Crystal & Symmetry & System & Theory & Remark & Result \\
\hline
AgSbF6 & Ia-3 & interstitial F, in the growth that favours it most & r²SCAN with HSE06 band edges & further charges may be stable; From another starting structure this defect rearranged the whole cell, so a lower form exists, its energies are upper limits, and its levels may be wrong & formation energy (charge 0, Fermi level at VBM) 0.45 eV; formation energy (charge -1, Fermi level at VBM) 2.23 eV \\
SrCu$_2$O$_2$ & I4$_1$/amd & Co on the Cu site, in the growth regime where the defect forms most readily & r²SCAN with HSE06 band edges & - & formation energy (charge +1, Fermi level at VBM) 0.41 eV; formation energy (charge -1, Fermi level at VBM) 4.64 eV; formation energy (charge -2, Fermi level at VBM) 8.37 eV; formation energy (charge -3, Fermi level at VBM) 11.75 eV \\
2H-GaAs & - & As self-interstitial, in the growth regime where the defect forms most readily & r²SCAN with HSE06 band edges & - & formation energy (charge +1, Fermi level at VBM) 2.99 eV; formation energy (charge 0, Fermi level at VBM) 3.36 eV; formation energy (charge -1, Fermi level at VBM) 4.25 eV \\
Bi$_7$Ta$_3$O$_{18}$ & P1 & Pb on the Bi site, Wyckoff 1a (0.9, 0.7, 0.41), at the chemical potential limit that most favors the defect & r²SCAN with HSE06 band edges & - & formation energy (charge -1, Fermi level at VBM) 1.84 eV \\
BaMgTe2 & Pnma & N on Te's site, site 4c at 0.13 0.25 0.75, in the growth that favours it most & r²SCAN+rVV10 with HSE06 band edges & - & formation energy (charge +1, Fermi level at VBM) 2.66 eV; formation energy (charge 0, Fermi level at VBM) 2.79 eV; formation energy (charge -1, Fermi level at VBM) 3.21 eV \\
TlPt$_2$Se$_3$ & P$\bar{3}$m1 & F on the Se site, in the growth regime where the defect forms most readily & r²SCAN with HSE06 band edges & - & formation energy (charge +1, Fermi level at VBM) 1.26 eV; formation energy (charge 0, Fermi level at VBM) 1.56 eV; formation energy (charge -1, Fermi level at VBM) 2.29 eV \\
NaP15 & P-1 & P vacancy, site 2i at 0.11 0.91 0.35, in the growth that favours it most & r²SCAN+rVV10 with HSE06 band edges & further charges may be stable & formation energy (charge +1, Fermi level at VBM) 0.46 eV; formation energy (charge 0, Fermi level at VBM) 1.74 eV; formation energy (charge -1, Fermi level at VBM) 3.15 eV \\
ordered Cd$_{0.125}$Zn$_{0.875}$Se & F$\bar{4}$3m & Cd-on-Zn antisite defect, 4b lattice site, (x, y, z) = (0.5, 0.5, 0.5), growth limit where this defect forms most easily & r²SCAN with HSE06 band edges & - & formation energy (charge 0, Fermi level at VBM) 0.00 eV \\